Ta2WGe2 (space group P4/mbm), +1.5% biaxial strain in the (001) plane by r2SCAN => strain perpendicular to the (001) plane -1.551 %
tetragonal CoPd<sub>2</sub>Zn (space group P4mm), +1.5% (001) biaxial strain by PBEsol => strain perpendicular to the (001) plane -2.465 %
tetragonal K<sub>2</sub>LiAg<sub>3</sub>V<sub>2</sub>O<sub>8</sub> (space group P-4), -1% (001) biaxial strain by r2SCAN => strain perpendicular to the (001) plane 2.226 %
tetragonal Ca<sub>2</sub>Pd<sub>3</sub>AgGa<sub>4</sub> (space group P-4m2), +0.5% (001) biaxial strain by r2SCAN => strain perpendicular to the (001) plane -0.729 %
FeCo2PtN (space group P4/mmm), +1% biaxial strain in the (001) plane by PBEsol => strain perpendicular to the (001) plane -0.707 %
PdNiAu6 (space group I4/mmm), -2% biaxial strain in the (001) plane by r2SCAN => strain perpendicular to the (001) plane 3.710 %
tetragonal Gd<sub>2</sub>AgZn (space group P4/mmm), -2% (001) biaxial strain by PBEsol => strain perpendicular to the (001) plane 2.655 %
tetragonal cesium tin bromide, -1.5% (001) biaxial strain by HSE06 => strain perpendicular to the (001) plane 0.884 %
tetragonal La<sub>5</sub>Cd<sub>2</sub>Sn (space group I4/mcm), -2.4% (001) biaxial strain by r2SCAN => strain perpendicular to the (001) plane 3.150 %
La2Ni2SnSiAs2 (space group P4mm), +1% biaxial strain in the (001) plane by r2SCAN => strain perpendicular to the (001) plane -0.882 %
tetragonal BaMg<sub>2</sub>LaFe (space group P4/mmm), -1% (001) biaxial strain by r2SCAN => strain perpendicular to the (001) plane 0.389 %
CuNi4Nd (space group Cmmm), under biaxial strain of +1.5% in the (001) plane by PBEsol => strain perpendicular to the (001) plane -0.967 %
Ga2AlAs3 (space group I-4m2), -2.4% biaxial strain in the (001) plane by r2SCAN => strain perpendicular to the (001) plane 2.130 %
tetragonal ScTa<sub>2</sub>Ga<sub>4</sub> (space group I4/mmm), +1.5% (001) biaxial strain by r2SCAN => strain perpendicular to the (001) plane -0.749 %
FeSi5 (space group I4/mcm), -1% biaxial strain in the (001) plane by r2SCAN => strain perpendicular to the (001) plane 0.390 %
tetragonal CoPt<sub>6</sub>Sn (space group P4/mmm), +2% (001) biaxial strain by PBEsol => strain perpendicular to the (001) plane -2.695 %
tetragonal Ag<sub>4</sub>Al<sub>3</sub> (space group I4mm), +2.4% (001) biaxial strain by r2SCAN => strain perpendicular to the (001) plane -3.588 %
tetragonal RuRh<sub>8</sub> (space group I4/mmm), +1% (001) biaxial strain by r2SCAN => strain perpendicular to the (001) plane -0.857 %
Fe4STe3 (space group P4mm), +3% biaxial strain in the (001) plane by rev-vdW-DF2 => strain perpendicular to the (001) plane -2.354 %
chalcopyrite magnesium germanium phosphide, +3% (001) biaxial strain by HSE06 => strain perpendicular to the (001) plane -4.225 %
tetragonal Zr<sub>2</sub>CrAg (space group P4/mmm), +2% (001) biaxial strain by r2SCAN => strain perpendicular to the (001) plane -3.252 %
CoPtNi3Al5 (space group I4mm), +1.5% biaxial strain in the (001) plane by r2SCAN => strain perpendicular to the (001) plane -2.486 %
tetragonal Li<sub>2</sub>MnCl<sub>4</sub> (space group I-42m), +2.4% (001) biaxial strain by PBEsol => strain perpendicular to the (001) plane -3.146 %
orthorhombic RbAu<sub>2</sub>PSe<sub>4</sub> (space group I222), +2.25% (001) biaxial strain by HSE06 => strain perpendicular to the (001) plane -1.547 %